| Compound | Symmetry | System | Method | Remark | Net magnetic moment [μB per atom] |
|---|---|---|---|---|---|
| MnCu3 | Cmmm | +1.5% uniaxial strain along [010] | DFT (LDA) | not the ground state | 0.86 |